DFT results

Hg2B [Pnnm, #58], keeping the Ag2B lattice by DFT (PBEsol) → calculated electronic band gap 0.0 eV